Simulation summary

| compound | case | method | remark | result |
|---|---|---|---|---|
| Zn-substituted SiGe (F-43m, 3.12% Zn occupancy on the Si site, 7.3×10²⁰ cm⁻³) | long-range-ordered alloy, regularly spaced neutral dopants, constrained to the pristine r2SCAN cell, no SO coupling | TASK on r²SCAN geometries | the same calculation in HSE06 missed its lab check | theoretical change in the band gap (undoped host with as many holes in jellium) 0.035 eV; optical effective mass (undoped host with as many holes in jellium) 0.323 m_e; unscreened plasma energy (undoped host with as many holes in jellium) 2.50 eV |
| BP (F-43m) with C on 3.12% of the B sites (1.3×10²¹ cm⁻³) | periodic array of neutral dopants, at the undoped r2SCAN lattice, no spin-orbit coupling | TASK on r²SCAN geometries | the same calculation in HSE06 missed its lab check | theoretical change in the band gap (undoped host with as many electrons in jellium) -0.019 eV; optical effective mass (undoped host with as many electrons in jellium) 0.386 m_e; unscreened plasma energy (undoped host with as many electrons in jellium) 2.19 eV |
| heavily In-doped Si3Ge (P-4m2) with 0.521% substitution on the Si sublattice (1.9×10²⁰ cm⁻³) | ordered (non-random) alloy, ordered array of neutral dopants, site adjacent to 2 Si and 2 Ge atoms, undoped-host r2SCAN cell, site point group C2v, SOC off | LAK on r²SCAN geometries | the same calculation in HSE06 missed its lab check; another form is close in energy, and other methods may prefer it | theoretical change in the band gap (undoped host with as many holes in jellium) 0.004 eV; optical effective mass (undoped host with as many holes in jellium) 0.329 m_e; unscreened plasma energy (undoped host with as many holes in jellium) 0.889 eV |
| InAlP2 (space group P-4m2) with 12.5% of the In atoms replaced by Be (1.4×10²¹ cm⁻³) | long-range-ordered alloy, regularly spaced neutral dopants, constrained to the pristine r2SCAN cell, no SO coupling | r2SCAN meta-GGA | the same calculation in HSE06 missed its lab check | theoretical change in the band gap (undoped host with as many holes in jellium) 0.054 eV; optical effective mass (undoped host with as many holes in jellium) 0.702 m_e; unscreened plasma energy (undoped host with as many holes in jellium) 1.63 eV |